Q: What does r2SCAN+rVV10 give for BaCdSbH [P4/nmm]?
A: The hole mass (in the ab plane) is 0.68 m_e and the hole mass (along c) is 0.16 m_e.

Task: estimate the r2SCAN+rVV10 result for C15H13BrO3S [P21].
Answer: hole mass (along a) 4.6 m_e and hole mass (along b) 19 m_e

Q: What does r²SCAN give for SrMgAsF [P4/nmm, No. 129]?
A: The hole mass (in the ab plane) is 0.47 m_e.

Task: estimate the r²SCAN result for CsAlTiO4 [Imm2].
Answer: hole mass (along a) 5.5 m_e, hole mass (along b) 17 m_e and hole mass (along c) 19 m_e

Q: What does r2SCAN+rVV10 give for C₁₄H₈Cu₂N₆O [C2/c, No. 15]?
A: The hole mass (along c) is 1.5 m_e, the hole mass (along b) is 15 m_e and the hole mass (normal to the bc plane) is 42 m_e.

Q: What does r2SCAN+rVV10 give for Li₂CaPbBr₆ [R3, No. 146]?
A: The hole mass (in the ab plane) is 1.8 m_e and the hole mass (along c) is 3.3 m_e.

Task: estimate the r2SCAN+U+rVV10 result for NiPdCl₆ [P-31c, No. 163].
Answer: hole mass (in the ab plane) 5.4 m_e and hole mass (along c) 10 m_e

Q: What does r2SCAN+rVV10 give for VSe₄ [C2/c, No. 15]?
A: The hole mass (at 9° from c) is 1.8 m_e, the hole mass (at 9° from the normal to the bc plane) is 2.4 m_e and the hole mass (along b) is 13 m_e.

Task: estimate the r2SCAN+rVV10 result for C₂H₆AlBr₃Te [Pbcm, No. 57].
Answer: hole mass (along b) 0.69 m_e, hole mass (along c) 6.1 m_e and hole mass (along a) 8.1 m_e

Task: estimate the r2SCAN+rVV10 result for Hg₂As₃Br [C2/c, No. 15].
Answer: hole mass (at 6° from [101]) 0.47 m_e, hole mass (at 6° from [10−1]) 0.85 m_e and hole mass (along b) 1.0 m_e

Task: estimate the r2SCAN+U result for CuMg₁₄CoO₁₆ [Pmmm, No. 47].
Answer: hole mass (along a) 2.0 m_e and hole mass (along c) 7.8 m_e

Q: What does r2SCAN+U give for double perovskite bismuth nickel manganese oxide [P2₁/c, No. 14]?
A: The hole mass (at 19° from the normal to the ab plane) is 1.1 m_e, the hole mass (along b) is 1.4 m_e and the hole mass (at 19° from a) is 2.8 m_e.

Q: What does r²SCAN give for Cd₂PaVO₆ [R3, No. 146]?
A: The hole mass (in the ab plane) is 4.3 m_e and the hole mass (along c) is 2.9 m_e.

Q: What does r2SCAN+rVV10 give for CH₄O₇P₂Pu [P-1, No. 2]?
A: The hole mass (at 11° from c) is 9.2 m_e and the hole mass (at 37° from the normal to the bc plane) is 18 m_e.

Q: What does r²SCAN give for La₃Ta₂N₅Se₂ [I4/mmm, No. 139]?
A: The hole mass (in the ab plane) is 0.31 m_e and the hole mass (along c) is 2.5 m_e.

Task: estimate the r2SCAN+rVV10 result for Tl3Ce2YSe6 [C2/m].
Answer: hole mass (along b) 50 m_e